Computed values

| Compound | System | Theory | Remark | ²H quadrupolar coupling constant (C_Q) [MHz] | EFG asymmetry parameter η |
|---|---|---|---|---|---|
| a-InGaZnO4 at a low density of 5.24 g/cm³ | H atom (of a hydroxyl; nearest O at 0.975 and 2.35 Å; its O has Zn at 1.97 Å (which has 4 O), In at 2.12 Å (4 O), In at 2.49 Å (6 O)) at interstitial H (charge +1; as a hydroxyl; nearest metals Zn at 2.4 Å, In at 2.6 Å, In at 2.9 Å, In at 3.1 Å and Ga at 3.2 Å) | DFT (r2SCAN) | such values missed their lab check, which had only other elements; a learned potential made the glass | 0.272 | 0.03 |
| amorphous oxide with a metal composition of In:Ga:Zn = 1:2:1 | H atom (neighbours Ga at 1.58 Å (which has 3 O), Ga at 1.98 Å (4 O); nearest O at 2.35 and 2.54 Å) at an O vacancy holding one H (charge -1; as H on metal; the missing O was bonded to 3 Ga; nearest metals Ga at 1.4 Å, Zn at 2.0 Å, Ga at 2.3 Å, Zn at 3.0 Å and Ga at 3.2 Å) | HSE06 on r2SCAN geometries | such values missed their lab check, which had only other elements; a learned potential made the glass; metals trap two of the electrons, and in HSE06 such forms are almost never as stable as charge +1 | 0.072 | 0.34 |